compound	case	functional	d(Si–O) for the bond to the leaving group [Å]	magnitude of the imaginary frequency ν‡ [cm^-1]	internuclear distance of the nascent Si–F bond [Å]	angle θ between the incipient bond and the bond to the leaving group (LG) [degrees]
the transition state in the aqueous cleavage of the Si-O bond of Si(CH3)3-OH (a cluster model of a low-k organosilicate) by HF with H3O⁺	3 further explicit waters, etchant at 1 mol/L, its parts already together, direct path with no adduct; at this point: Si-F forms, Si-O breaks and 3 H transfers	B3LYP-D4/C-PCM	1.900	229	2.218	177